compound	space group	case	functional	remark	result
ordered SnZr0.5Ti0.5O3	Amm2, #38	-1.5% (001) biaxial strain	r2SCAN	-	longest distance from Sn to its first shell of neighbours 2.528 Å; strain normal to the (001) plane 1.650 %
Cs4NiAs2Cl12	R-3m	-	SevenNet-0 (machine-learned potential)	without LO-TO splitting	highest zone-center phonon 285 cm-1
Pb2SnTiO6	P4/mmm	-	BLYP	-	volume 14 Å³/atom
cubic ZnS	-	+1.5% (110) biaxial strain	PBEsol	doubtful	strain normal to the (110) plane -1.087 %